Calculated properties

When Pd on W's site in free-standing monolayer 2H-WSe2 is calculated with r2SCAN+rVV10 + spin-orbit coupling (remark: its spin or shape changed in this method; such values missed their lab check), the (+1/0) CTL above the VBM is -0.05 eV, the (+1/0) CTL below the CBM is 1.46 eV, the ε(+1/0) − E_vac is -5.14 eV, the (0/-1) CTL above the VBM is 0.94 eV, the (0/-1) CTL below the CBM is 0.47 eV and the ε(0/-1) − E_vac is -4.14 eV.

When the etch step (*O)3Si(CH3) + HCl(g) → (*O)3SiCl + CH4(g) (HCl replacing CH3) on α-cristobalite SiO2(101) with 4.9 Si-CH3 per nm² (1.63 nm² surface cell) is calculated with HSE06-D3(BJ)//r2SCAN+rVV10 with a ωB97M-V cluster correction (remark: r2SCAN+rVV10 missed its lab check on barriers), the activation energy from the adsorbed state is 2.11 eV, the transition state energy E_TS referenced to the free reactants is 1.81 eV, the reverse barrier from the adsorbed products is 2.96 eV and the overall reaction barrier, taken as the greatest climb from any state to a later one on the energy profile including desorption is 2.11 eV.